* GaSb, substitutional Ta impurity at the Ga site, neutral, 2 unpaired electrons, 1e20 defects/cm³: PBEsol (partly with r2SCAN force constants) + T-matrix and Boltzmann transport (remark: the same calculation in r2SCAN missed its lab check; leaves out scattering by the defect's spin or reorientation; the host's gap nearly or wholly closes in this functional; sensitive to a small gap between the defect's levels) average inverse relaxation time for phonon-defect scattering at 0.5 THz (mass term only) 0.068 ns⁻¹, average inverse relaxation time for phonon-defect scattering at 1 THz (mass term only) 3.7 ns⁻¹, average inverse relaxation time for phonon-defect scattering at 1.5 THz (mass term only) 29 ns⁻¹, average inverse relaxation time for phonon-defect scattering at 2 THz (mass term only) 15 ns⁻¹, average inverse relaxation time for phonon-defect scattering at 3 THz (mass term only) 4.8 ns⁻¹
* GaAs, substitutional W impurity at the Ga site, neutral, 1 unpaired electron, 1e20 defects/cm³: r2SCAN + T-matrix and Boltzmann transport (remark: this method missed its lab check; leaves out scattering by the defect's spin or reorientation; rough, as the forces aren't linear in the displacement; the force constants are rough; sensitive to a small gap between the defect's levels) average inverse relaxation time for phonon-defect scattering at 0.5 THz (mass term only) 0.032 ns⁻¹, average inverse relaxation time for phonon-defect scattering at 1 THz (mass term only) 0.85 ns⁻¹, average inverse relaxation time for phonon-defect scattering at 1.5 THz (mass term only) 16 ns⁻¹, average inverse relaxation time for phonon-defect scattering at 2 THz (mass term only) 61 ns⁻¹, average inverse relaxation time for phonon-defect scattering at 3 THz (mass term only) 23 ns⁻¹, average inverse relaxation time for phonon-defect scattering at 4 THz (mass term only) 7.9 ns⁻¹
* zinc-blende BP (F-43m), substitutional W impurity at the B site, neutral, 1 unpaired electron, 1e20 defects/cm³: HSE06 (partly with r2SCAN force constants) + T-matrix and Boltzmann transport (remark: the same calculation in r2SCAN missed its lab check; leaves out scattering by the defect's spin or reorientation; rough, as its electronic state depends on the k-points; the force constants are rough) average inverse relaxation time for phonon-defect scattering at 1.5 THz (mass term only) 1.5 ns⁻¹, average inverse relaxation time for phonon-defect scattering at 2 THz (mass term only) 6.4 ns⁻¹, average inverse relaxation time for phonon-defect scattering at 3 THz (mass term only) 140 ns⁻¹, average inverse relaxation time for phonon-defect scattering at 4 THz (mass term only) 690 ns⁻¹, average inverse relaxation time for phonon-defect scattering at 6 THz (mass term only) 79 ns⁻¹, average inverse relaxation time for phonon-defect scattering at 8 THz (mass term only) 70 ns⁻¹
* wurtzite AlN (P63mc), As on Al's site, charge -1, 1 unpaired electron, no free-carrier scattering, 1e20 defects/cm³: HSE06 (partly with r2SCAN force constants) + T-matrix and Boltzmann transport (remark: the same calculation in r2SCAN missed its lab check on dopants that give free carriers; leaves out scattering by the defect's spin or reorientation; from a small supercell, whose images affect the defect strongly) average inverse relaxation time for phonon-defect scattering at 2 THz (mass term only) 0.44 ns⁻¹, average inverse relaxation time for phonon-defect scattering at 3 THz (mass term only) 3.0 ns⁻¹, average inverse relaxation time for phonon-defect scattering at 4 THz (mass term only) 15 ns⁻¹, average inverse relaxation time for phonon-defect scattering at 6 THz (mass term only) 170 ns⁻¹, average inverse relaxation time for phonon-defect scattering at 8 THz (mass term only) 60 ns⁻¹, average inverse relaxation time for phonon-defect scattering at 12 THz (mass term only) 56 ns⁻¹
* MgO (Fm-3m), Pb on Mg's site, charge +2, no free-carrier scattering, 1e20 defects/cm³: HSE06 (partly with r2SCAN force constants) + T-matrix and Boltzmann transport (remark: the same calculation in r2SCAN missed its lab check on dopants that give free carriers) average inverse relaxation time for phonon-defect scattering at 2 THz (mass term only) 15 ns⁻¹, average inverse relaxation time for phonon-defect scattering at 3 THz (mass term only) 690 ns⁻¹, average inverse relaxation time for phonon-defect scattering at 4 THz (mass term only) 150 ns⁻¹, average inverse relaxation time for phonon-defect scattering at 6 THz (mass term only) 44 ns⁻¹, average inverse relaxation time for phonon-defect scattering at 8 THz (mass term only) 26 ns⁻¹, average inverse relaxation time for phonon-defect scattering at 12 THz (mass term only) 22 ns⁻¹
* wurtzite BeO (P6_3mc), substitutional B impurity at the O site, charge -3, no free-carrier scattering, 1e20 defects/cm³: HSE06 (partly with r2SCAN force constants) + T-matrix and Boltzmann transport (remark: the same calculation in r2SCAN missed its lab check on dopants that give free carriers) average inverse relaxation time for phonon-defect scattering at 3 THz (mass term only) 0.015 ns⁻¹, average inverse relaxation time for phonon-defect scattering at 4 THz (mass term only) 0.047 ns⁻¹, average inverse relaxation time for phonon-defect scattering at 6 THz (mass term only) 0.23 ns⁻¹, average inverse relaxation time for phonon-defect scattering at 8 THz (mass term only) 0.77 ns⁻¹, average inverse relaxation time for phonon-defect scattering at 12 THz (mass term only) 6.7 ns⁻¹, average inverse relaxation time for phonon-defect scattering at 16 THz (mass term only) 11 ns⁻¹
* ZnSe, substitutional B impurity at the Se site, charge -1, 2 unpaired electrons, no free-carrier scattering, 1e20 defects/cm³: PBEsol (partly with r2SCAN force constants) + T-matrix and Boltzmann transport (remark: the same calculation in r2SCAN missed its lab check on dopants that give free carriers; leaves out scattering by the defect's spin or reorientation; from a small supercell, whose images affect the defect strongly) average inverse relaxation time for phonon-defect scattering at 0.5 THz (mass term only) 0.020 ns⁻¹, average inverse relaxation time for phonon-defect scattering at 1 THz (mass term only) 0.36 ns⁻¹, average inverse relaxation time for phonon-defect scattering at 1.5 THz (mass term only) 2.3 ns⁻¹, average inverse relaxation time for phonon-defect scattering at 2 THz (mass term only) 11 ns⁻¹, average inverse relaxation time for phonon-defect scattering at 3 THz (mass term only) 28 ns⁻¹
* zinc-blende SiC, substitutional Cr impurity at the C site, charge +2, 2 unpaired electrons, Cr relaxed off the site, like an interstitial beside a vacancy, no free-carrier scattering, 1e20 defects/cm³: PBEsol (partly with r2SCAN force constants) + T-matrix and Boltzmann transport (remark: the same calculation in r2SCAN missed its lab check on dopants that give free carriers; leaves out scattering by the defect's spin or reorientation; from a small supercell, whose images affect the defect strongly; the force constants are rough; sensitive to a small gap between the defect's levels) average inverse relaxation time for phonon-defect scattering at 2 THz (mass term only) 0.17 ns⁻¹, average inverse relaxation time for phonon-defect scattering at 3 THz (mass term only) 1.0 ns⁻¹, average inverse relaxation time for phonon-defect scattering at 4 THz (mass term only) 4.5 ns⁻¹, average inverse relaxation time for phonon-defect scattering at 6 THz (mass term only) 61 ns⁻¹, average inverse relaxation time for phonon-defect scattering at 8 THz (mass term only) 90 ns⁻¹, average inverse relaxation time for phonon-defect scattering at 12 THz (mass term only) 44 ns⁻¹